Calculated properties

We ran r2SCAN-D4//ωB97X-D3(BJ) on gaseous Co(EtCp)(OH) (name: (ethylcyclopentadienyl)(hydroxo)cobalt) (remark: the doublet is spin-contaminated, so the true gap may differ much) and found that its electronic energy of the doublet relative to the quartet is 0.28 eV.